{"formula": "Mn2NiPt6", "sg": "No. 69", "xc": "DFT (PBEsol)", "remark": "not the ground state", "net magnetization [μB per atom]": 0.92}